chalcopyrite cadmium silicon diarsenide by DD-r²SCANH => calculated widest gap near the Fermi level 1.497 eV, calculated gap between filled and empty levels 1.497 eV; vs experimental value: band gap = 1.55 eV (chalcopyrite)
barium aluminum tantalate (Ba2AlTaO6) in R-3m, no. 166, zinc on the aluminum site (site 1 of 2), 1-in-4 replacement by r2SCAN => lattice constant a 5.797 Å, lattice constant c 28.46 Å, mean distance from the doped site to its 6 nearest neighbours 2.087 Å, change in volume per atom 2.638 %
TiSTe in P2/m, no. 10, atomically thin sheet, 4-layer by rVV10 => cleavage energy 0.47 J/m2
D019 GaFe3 in P63/mmc, no. 194, (10-10)-oriented surface, slab thickness = 8.8 Å by GAM => net moment 1.90 μB/atom